{"compound": "one H2O molecule on free-standing monolayer h-BN with a ten-atom hole (two fused rings) whose 8 rim atoms each carry one H", "system": "the relaxed defect's two sides differ, and one is called the upper, dissociated", "method": "HSE06-D3(BJ) on r²SCAN+rVV10 geometries", "remark": "bonds of the sheet break open; the molecule pulls one of the sheet's atoms from its place; H2 comes free of the sheet; one such state, which may not be the lowest", "calculated gap between the filled and empty levels at Γ (in a periodic sheet of 94 atoms) [eV]": 5.69}
{"compound": "single HF molecule interacting with a perfect freestanding hexagonal SiO2 bilayer", "system": "at the transition state for passing through", "method": "HSE06-D3(BJ) on r²SCAN+rVV10 geometries", "calculated gap between the filled and empty levels at Γ (in a periodic sheet of 84 atoms) [eV]": 7.37}